First-principles data

transition-state theory on ωB97M-V//r2SCAN+rVV10 gives trichloro(cyclopentadienyl)hafnium adsorbed on a full inhibitor layer of acetic acid (bound by AcOH + OH* → C2H3O2* + H2O; 6.7 per nm²) on amorphous HfO2 surface with an OH density of 6.7 nm⁻² (1.19 nm² supercell, gas pressure 10 Pa) (remark: not checked against measurements; one patch of a glass that a learned potential made; with estimated vibrations) a log10 θeq of the intact molecule at 250 °C, neglecting reactions of -4.3.
transition-state theory on r2SCAN+rVV10 predicts that H2 adsorbed on a full inhibitor layer of 2,2,6,6-tetramethyl-3,5-heptanedione (enol) (bound by Hthd → C11H19O2* + ½ H2; 1.3 per nm²) on bare tungsten(110) (1.48 nm² supercell, gas pressure 10 Pa) (remark: this method missed its lab check on layers' densities and losses) has a log10 θeq of the intact molecule at 250 °C, neglecting reactions of -7.1.
transition-state theory on r2SCAN+rVV10 gives bis(cyclopentadienyl)nickel adsorbed on Si(100)-(2×1), with one H on each dimer atom (1.18 nm² cell, gas at 10 Pa) (remark: not checked against measurements) a log10 θeq of the intact molecule at 250 °C, neglecting reactions of -8.1.
transition-state theory on HSE06-D3(BJ)//r2SCAN+rVV10 gives (cyclopentadienyl)tris(dimethylamido)hafnium adsorbed on α-cristobalite SiO2(101) surface with 4.9 NH2 groups per nm² (1.63 nm² supercell, gas pressure 10 Pa) (remark: not checked against measurements; the slab has a lower form; the surface is metastable, as it has a lower form) a log10 θeq of the intact molecule at 250 °C, neglecting reactions of -6.7.
transition-state theory on optB88-vdW//r2SCAN+rVV10 gives MoO2Cl2 adsorbed on a full inhibitor layer of isopropanol (bound by iPrOH → C3H7O* + ½ H2; 5.0 per nm²) on clean (100) surface of TiN (1.78 nm² supercell, gas pressure 10 Pa) (remark: not checked against measurements; its electronic state is in doubt; the adsorbed precursor is ionized, so this holds only at about one per cell; with estimated vibrations) a log10 θeq of the intact molecule at 400 °C, neglecting reactions of -5.8.
transition-state theory on r2SCAN+rVV10 predicts that MoCl5 adsorbed on a full inhibitor layer of aniline (bound by aniline → aniline*; 0.9 per nm²) on a-Al2O3 with 7.2 F/nm² (1.11 nm² supercell, gas pressure 10 Pa) (remark: not checked against measurements; one patch of a glass that a learned potential made; the slab has a lower form; with estimated vibrations) has a log10 θeq of the intact molecule at 400 °C, neglecting reactions of -7.2.
transition-state theory on optB88-vdW//r2SCAN+rVV10 gives tricarbonyl(2,3-dimethylbutadiene)ruthenium adsorbed on 4H-SiC(0001) with each outermost Si atom capped by a single OH (0.98 nm² supercell, gas pressure 10 Pa) (remark: not checked against measurements; on the hexagonally stacked one of this polytype's two terraces) a log10 θeq of the intact molecule at 250 °C, neglecting reactions of -7.7.
transition-state theory on rev-vdW-DF2//r2SCAN+rVV10 predicts that AlCl3 adsorbed on a full inhibitor layer of aniline (bound by aniline → C6H6N* + ½ H2; 2.6 per nm²) on bare molybdenum(110) (1.54 nm² supercell, gas pressure 10 Pa) (remark: not checked against measurements; with estimated vibrations) has a log10 θeq of the intact molecule at 250 °C, neglecting reactions of 0.0.
transition-state theory on r2SCAN+rVV10 gives bis(ethylcyclopentadienyl)ruthenium adsorbed on a full inhibitor layer of phenol (bound by phenol → C6H5O* + H*; 1.7 per nm²) on amorphous Si3N4 with surface densities of 4.3 NH2 and 4.3 NH per nm² (1.16 nm² supercell, gas pressure 10 Pa) (remark: not checked against measurements; one patch of a glass that a learned potential made; the slab has a lower form; with estimated vibrations) a log10 θeq of the intact molecule at 250 °C, neglecting reactions of -4.9.
transition-state theory on rev-vdW-DF2//r2SCAN+rVV10 predicts that (1-ethyl-1,4-cyclohexadiene)(ethylbenzene)ruthenium adsorbed on amorphous WO3 with an OH density of 4.1 nm⁻², as a model of native W oxide (1.46 nm² supercell, gas pressure 10 Pa) (remark: not checked against measurements; an electron probably moves on adsorption; crowded by its periodic images; one patch of a glass that a learned potential made; the adsorbed molecule is an ion) has a log10 θeq of the intact molecule at 250 °C, neglecting reactions of -5.2.
transition-state theory on r2SCAN+rVV10 gives bis(cyclopentadienyl)dimethylhafnium adsorbed on a full inhibitor layer of (dimethylamino)trimethylsilane (bound by SiMe3(NMe2) → SiC5H14N* + ½ H2; 1.9 per nm²) on bare ruthenium(0001) (1.57 nm² supercell, gas pressure 10 Pa) (remark: not checked against measurements; with estimated vibrations) a log10 θeq of the intact molecule at 250 °C, neglecting reactions of -8.8.
transition-state theory on rev-vdW-DF2//r2SCAN+rVV10 predicts that tetrakis(dimethylamido)hafnium adsorbed on a full inhibitor layer of butanethiol (bound by BuSH → C4H9S* + H*; 3.6 per nm²) on bare Si-Co-Si-terminated CoSi2(111) surface (1.10 nm² supercell, gas pressure 10 Pa) (remark: not checked against measurements; with estimated vibrations) has a log10 θeq of the intact molecule at 250 °C, neglecting reactions of -9.0.
transition-state theory on optB88-vdW//r2SCAN+rVV10 gives MoCl5 adsorbed on a full inhibitor layer of ethanol (bound by EtOH → C2H5O* + H*; 5.1 per nm²), less one molecule per cell, on bare C54-TiSi2(001) (1.57 nm² cell, gas at 10 Pa) (remark: not checked against measurements; the slab has a lower form; with estimated vibrations) a log10 θeq of the intact molecule at 400 °C, neglecting reactions of 0.0.
transition-state theory on r2SCAN+rVV10 gives MoO2Cl2 adsorbed on a full inhibitor layer of aniline (bound by aniline → C6H6N* + ½ H2; 4.3 per nm²) on clean (110) surface of NiAl (0.92 nm² supercell, gas pressure 10 Pa) (remark: not checked against measurements; it binds more strongly between the inhibitors; rates may be too high at low temperature; with estimated vibrations) a log10 θeq of the intact molecule at 400 °C, neglecting reactions of -10.5.
transition-state theory on rev-vdW-DF2//r2SCAN+rVV10 gives RuO4 adsorbed on a full inhibitor layer of butyltrihydroxysilane (bound by Si(nBu)(OH)3 → SiC4H11O3* + ½ H2; 5.4 per nm²), less one molecule per cell, on bare copper(111) (1.48 nm² supercell, gas pressure 10 Pa) (remark: not checked against measurements; it binds more strongly between the inhibitors; the reference layer relaxed to a lower form; with estimated vibrations) a log10 θeq of the intact molecule at 250 °C, neglecting reactions of -4.5.
transition-state theory on r2SCAN+rVV10 gives MoCl5 adsorbed on a full inhibitor layer of butanethiol (bound by BuSH + OH* → C4H9S* + H2O; 5.8 per nm²) on hydroxylated hexagonal La2O3(0001) (10.0 OH/nm²) (1.20 nm² supercell, gas pressure 10 Pa) (remark: not checked against measurements; the slab has a lower form; the surface has many forms, and lower ones may exist; with estimated vibrations) a log10 θeq of the intact molecule at 400 °C, neglecting reactions of -9.6.